Computed values

r2SCAN+rVV10 gives AlAs4Ca3Na3 (P63mc, No. 186) a mean Bader basin volume (Na) of 10.8 Å³, a mean Bader basin volume (Ca) of 15.0 Å³, a mean Bader basin volume (Al) of 7.0 Å³ and a mean Bader basin volume (As) of 46.6 Å³.